Calculated properties

According to RPBE ΔSCF on r2SCAN+rVV10 geometries, a surface Ru atom (bonded to O and 9 Ru, and to C of the adsorbate; 1.1 Å below the adsorbate-free surface's top heavy atom; one of 2 alike) beside reacted RuCpEt(CO)2 (split into C7H5O2Ru (on Ru) and C2H5 (on Ru)) on Ru(0001), with a quarter layer of O in hcp hollows (2×2) (coverage 0.99 per nm²) (remark: its lab check passed, but had no case like this; other products may be lower) has a Ru 3d5/2 core-level binding energy relative to EF (calibrated against one experimental peak) of 280.19 eV and a ΔEB(Ru 3d5/2) relative to the substrate line of 0.19 eV.